First-principles data

When interstitial Au in amorphous As2Se3 (charge state q = 0, lowest-energy site per supercell, averaged over supercells) is calculated with HSE06 on r²SCAN geometries (remark: not checked against measurements; a learned potential made the glass; the guest binds to a flaw of the glass in some cells; charge or spin leaves the guest in some cells), the solution energy (against a free Au atom) is -2.34 eV.
When interstitial Rh in amorphous Ta50C25N25 (relaxed from the largest voids, site-averaged) is calculated with RPBE on r²SCAN geometries (remark: not checked against measurements; a learned potential made the glass; the glass settled further at some sites), the solution energy (against bulk Rh) is 0.08 eV.
When I trapped at a vacancy of Al in cubic Al3Sc [Pm-3m, No. 221] (I with 4 Sc and 8 Al neighbors, including Al vacancy formation, chemical potentials from gaseous I2 for I and the pure element for Al) is calculated with r2SCAN (remark: not checked against measurements), the solution energy (without zero-point energy) is 3.09 eV and the solution energy (with zero-point energy) is 3.10 eV.
When ruthenium substituting for boron in hexagonal TiB2 [P6/mmm, No. 191] is calculated with PBEsol on r²SCAN geometries (remark: not checked against measurements; may not be converged with the cell's size), the solution energy (against bulk Ru and bulk B) is 7.57 eV.